Computed values

Cl2 Hg1 Mn1 (space group #12), +2.4% biaxial strain in the (010) plane by GGA-PBEsol => magnetic moment 0.00 Bohr magnetons per atom
La3 Se6 Y1 (space group #156) by GGA-PBEsol => bulk modulus B0 54 GPa